a-InGaZnO4, O atom (bonded to 1 In, 1 Ga and 3 Zn; 3.14 Å from the defect) at interstitial H (charge -1; as a hydroxyl; nearest metals Ga at 2.2 Å, Zn at 2.3 Å, Ga at 2.7 Å, Ga at 2.7 Å and In at 3.0 Å)
functional: HSE06 on r²SCAN geometries
remark: such values missed their lab check; a learned potential made the glass; metals trap two of the electrons, and in HSE06 such forms are almost never as stable as charge +1
quadrupole coupling C_Q of ¹⁷O: 2.47 MHz

amorphous mixed oxide of indium, gallium and zinc in the atomic proportions 3:2:1, O atom (bonded to 3 In and 1 Ga; 3.91 Å from the defect) at an O vacancy holding one H (charge -1; as H on metal; the missing O was bonded to 3 In and 1 Ga; nearest metals Ga at 2.0 Å, In at 2.3 Å, In at 2.3 Å, In at 2.8 Å and Zn at 3.5 Å)
functional: r2SCAN meta-GGA
remark: such values missed their lab check; a learned potential made the glass; it may ionize in a larger cell; metals trap two of the electrons, and in HSE06 such forms are almost never as stable as charge +1; includes a lasting rearrangement of the glass; the sign means little, as η is near 1
quadrupole coupling C_Q of ¹⁷O: 1.34 MHz
field-gradient asymmetry η: 0.95

amorphous mixed oxide of indium, gallium and zinc in the atomic proportions 5:1:3, O atom (bonded to 2 In and 1 Zn; 3.30 Å from the defect) at interstitial H (charge +1; as a hydroxyl; nearest metals In at 2.6 Å, Zn at 2.6 Å, In at 2.6 Å, In at 2.6 Å and In at 2.7 Å)
functional: HSE06 on r²SCAN geometries
remark: such values missed their lab check; a learned potential made the glass
quadrupole coupling C_Q of ¹⁷O: 4.29 MHz

amorphous mixed oxide of indium, gallium and zinc in the atomic proportions 4:2:3, O atom (bonded to 1 In, 1 Ga and 1 Zn; 3.67 Å from the defect) at interstitial H (charge -1; as a hydroxyl; nearest metals Zn at 2.6 Å, In at 2.6 Å, In at 2.7 Å, Ga at 2.8 Å and Ga at 3.1 Å)
functional: LAK on r²SCAN geometries
remark: such values missed their lab check; a learned potential made the glass; it may ionize in a larger cell; metals trap two of the electrons, and in HSE06 such forms are almost never as stable as charge +1
quadrupole coupling C_Q of ¹⁷O: 5.13 MHz

a-GaZnO (Ga:Zn = 1:2), O atom (bonded to 2 Ga and 2 Zn at 1.87 to 2.45 Å), defect-free, quenched sample 1
functional: HSE06 on r²SCAN geometries
remark: such values missed their lab check; a learned potential made the glass
quadrupole coupling C_Q of ¹⁷O: -2.31 MHz

amorphous Ga2O3, O atom (bonded to 3 Ga; 3.69 Å from the defect) at interstitial H (charge +1; as a hydroxyl; nearest metals Ga at 2.4 Å, Ga at 2.4 Å, Ga at 2.7 Å, Ga at 2.7 Å and Ga at 2.7 Å)
functional: r2SCAN meta-GGA
remark: such values missed their lab check; a learned potential made the glass
quadrupole coupling C_Q of ¹⁷O: 5.84 MHz
field-gradient asymmetry η: 0.60

amorphous mixed oxide of indium, gallium and zinc in the atomic proportions 1:1:4, O atom (bonded to 1 In and 2 Zn; 3.74 Å from the defect) at an O vacancy holding two H (charge +2; as one H on metal and a hydroxyl; the missing O was bonded to 1 In and 3 Zn; nearest metals Zn at 1.9 Å, Zn at 2.0 Å, Zn at 2.4 Å, In at 2.6 Å and Ga at 3.1 Å)
functional: r2SCAN meta-GGA
remark: such values missed their lab check; a learned potential made the glass
quadrupole coupling C_Q of ¹⁷O: 5.35 MHz
field-gradient asymmetry η: 0.53

amorphous mixed oxide of indium, gallium and zinc in the atomic proportions 3:1:2, O atom (bonded to 2 In and 1 Ga; 3.59 Å from the defect) at interstitial H (charge +1; as a hydroxyl; nearest metals Zn at 2.3 Å, Ga at 2.4 Å, Zn at 2.7 Å, In at 2.8 Å and Ga at 2.9 Å)
functional: LAK on r²SCAN geometries
remark: such values missed their lab check; a learned potential made the glass
quadrupole coupling C_Q of ¹⁷O: -3.04 MHz

amorphous In-Ga-Zn oxide (In:Ga:Zn = 2:1:1), O atom (bonded to 2 In, 1 Ga and 1 Zn; 3.27 Å from the defect) at an O vacancy holding two H (charge +2; as one H on metal and a hydroxyl; the missing O was bonded to 1 In, 1 Ga and 2 Zn; nearest metals In at 1.8 Å, Zn at 2.0 Å, Zn at 2.2 Å, Ga at 2.4 Å and Zn at 3.6 Å)
functional: r2SCAN meta-GGA
remark: such values missed their lab check; a learned potential made the glass
quadrupole coupling C_Q of ¹⁷O: -3.16 MHz
field-gradient asymmetry η: 0.87

amorphous In2O3, O atom (bonded to 4 In; 2.92 Å from the defect) at an O vacancy (charge +2; the missing O was bonded to 4 In; nearest metals In at 2.0 Å, In at 2.4 Å, In at 2.5 Å, In at 2.7 Å and In at 3.2 Å)
functional: LAK on r²SCAN geometries
remark: such values missed their lab check; a learned potential made the glass; includes a lasting rearrangement of the glass
quadrupole coupling C_Q of ¹⁷O: 2.42 MHz

amorphous mixed oxide of indium, gallium and zinc in the atomic proportions 1:3:6, O atom (bonded to 1 In, 1 Ga and 1 Zn; to 1 Ga and 2 Zn without the defect; 3.73 Å from the defect) at an O vacancy (charge +2; the missing O was bonded to 1 Ga and 3 Zn; nearest metals Zn at 2.0 Å, Zn at 2.5 Å, Zn at 2.7 Å, Ga at 2.8 Å and Ga at 3.1 Å)
functional: LAK on r²SCAN geometries
remark: such values missed their lab check; a learned potential made the glass; includes a lasting rearrangement of the glass
quadrupole coupling C_Q of ¹⁷O: 3.69 MHz

amorphous mixed oxide of indium, gallium and zinc in the atomic proportions 10:1:1, O atom (bonded to 2 In and 1 Ga at 1.83 to 2.30 Å), defect-free, quenched sample 3
functional: LAK on r²SCAN geometries
remark: such values missed their lab check; a learned potential made the glass
quadrupole coupling C_Q of ¹⁷O: 4.17 MHz

amorphous In-Ga-Zn oxide (In:Ga:Zn = 2:2:1), O atom (bonded to 2 In and 2 Zn at 2.04 to 2.15 Å), defect-free, quenched sample 5
functional: LAK on r²SCAN geometries
remark: such values missed their lab check; a learned potential made the glass
quadrupole coupling C_Q of ¹⁷O: 3.79 MHz

a-GaZnO (Ga:Zn = 1:5), O atom (bonded to 4 Zn at 1.84 to 2.08 Å), defect-free, quenched sample 2
functional: HSE06 on r²SCAN geometries
remark: such values missed their lab check; a learned potential made the glass
quadrupole coupling C_Q of ¹⁷O: 1.55 MHz

amorphous In-Ga oxide (In:Ga = 1:5), O atom (bonded to 1 In and 2 Ga; 2.66 Å from the defect) at an O vacancy (charge 0; the missing O was bonded to 4 Ga; nearest metals Ga at 1.3 Å, Ga at 1.6 Å, Ga at 2.3 Å, Ga at 2.3 Å and Ga at 3.4 Å)
functional: HSE06 on r²SCAN geometries
remark: such values missed their lab check; a learned potential made the glass
quadrupole coupling C_Q of ¹⁷O: -5.00 MHz

a-InZnO (In:Zn = 1:1), O atom (neighbours Zn at 2.06 Å (which has 4 O), Zn at 2.07 Å (5 O), In at 2.07 Å (5 O), In at 2.19 Å (5 O); 2.52 Å from the defect) at an O vacancy (charge +2; the missing O was bonded to 3 In and 1 Zn; nearest metals Zn at 2.1 Å, In at 2.4 Å, In at 2.6 Å, In at 2.7 Å and Zn at 2.8 Å)
functional: r2SCAN meta-GGA
remark: such values missed their lab check; a learned potential made the glass
quadrupole coupling C_Q of ¹⁷O: 2.28 MHz
field-gradient asymmetry η: 0.75

a-InGaO (In:Ga = 3:1), O atom (of a hydroxyl; neighbours In at 2.21 Å (which has 6 O), In at 2.25 Å (6 O), In at 2.41 Å (7 O); H at 0.973 Å; 0.97 Å from the defect) at interstitial H (charge +1; as a hydroxyl; nearest metals In at 2.7 Å, In at 2.8 Å, In at 2.8 Å, Ga at 3.0 Å and In at 3.2 Å)
functional: HSE06 on r²SCAN geometries
remark: such values missed their lab check; a learned potential made the glass; includes a lasting rearrangement of the glass
quadrupole coupling C_Q of ¹⁷O: -6.12 MHz
field-gradient asymmetry η: 0.16

a-InZnO (In:Zn = 1:2), O atom (bonded to 1 In and 3 Zn; 3.18 Å from the defect) at an O vacancy holding two H (charge +2; as one H on metal and a hydroxyl; the missing O was bonded to 2 In and 2 Zn; nearest metals Zn at 1.9 Å, In at 2.0 Å, In at 2.3 Å, Zn at 3.0 Å and Zn at 3.5 Å)
functional: LAK on r²SCAN geometries
remark: such values missed their lab check; a learned potential made the glass
quadrupole coupling C_Q of ¹⁷O: 2.01 MHz

amorphous In-Ga-Zn oxide (In:Ga:Zn = 1:3:2), O atom (bonded to 2 Ga and 1 Zn; 2.99 Å from the defect) at an O vacancy holding one H (charge +1; as H on metal; the missing O was bonded to 1 Ga and 3 Zn; nearest metals Ga at 1.7 Å, Zn at 2.1 Å, Zn at 2.1 Å, Zn at 2.3 Å and Ga at 3.0 Å)
functional: HSE06 on r²SCAN geometries
remark: such values missed their lab check; a learned potential made the glass
quadrupole coupling C_Q of ¹⁷O: 5.73 MHz

a-InGaO (In:Ga = 1:2), O atom (bonded to 1 In and 2 Ga at 1.83 to 2.09 Å), defect-free, quenched sample 1
functional: r2SCAN meta-GGA
remark: such values missed their lab check; a learned potential made the glass
quadrupole coupling C_Q of ¹⁷O: 5.49 MHz
field-gradient asymmetry η: 0.10